Computed values

Calculations on Sn2Sr5As6 [No. 55] with Boltzmann equation in r2SCAN+rVV10 yield a relative coherence contribution to the lattice thermal conductivity at 300 K (BTE, r2SCAN) of 8.58 %, a max-to-min anisotropy ratio of the phonon thermal conductivity at 300 K from r²SCAN BTE calculations of 2.17, a lowest principal lattice thermal conductivity at 300 K from the phonon Boltzmann equation with r2SCAN force constants of 1.34 W/mK, a r2SCAN BTE mode-averaged phonon linewidth normalized by frequency at 300 K of 1.52 % and a direction-averaged lattice thermal conductivity κL at 300 K from dispersion-corrected r2SCAN of 1.87 W/mK.
Calculations on PtZnSr3O6 (12-32) [No. 167] with r2SCAN+rVV10 yield a γ_surf of 1.45 J/m2.
With HSE06 hybrid DFT, we obtain for MoY2Te3O12 [No. 62] a calculated bandgap energy of 4.09 eV.
Calculations on Au5Pt4 (411) [No. 139] with r2SCAN+rVV10 yield a vacuum work function of 5.49 eV.
Calculations on GaPdHo [No. 62] with PBEsol, from the Fermi surface yield a direction-averaged plasma frequency of 4.00 eV.
With fully quasi-harmonic phonons in HSE06 (with r2SCAN's k-mesh correction), we obtain for GaAlN2 [P3m1] a directionally averaged coefficient of linear thermal expansion at 300 K from HSE06 within the full quasiharmonic approximation of 3.3 ×10⁻⁶ K⁻¹.
With r2SCAN+rVV10, we obtain for InAu4Sb3 [No. 65] a redness minus yellowness (a* − b*) of 1.7.
With r2SCAN+rVV10, we obtain for Li8Pb3 [R-3m] a B0 of 28 GPa.